Computed values

Q: What does PET-OMat-S (machine-learned potential) give for CoSnCl<sub>5</sub>F (P1, triclinic) (under 0.5 GPa)?
A: The V/N is 22.2 Å3/atom.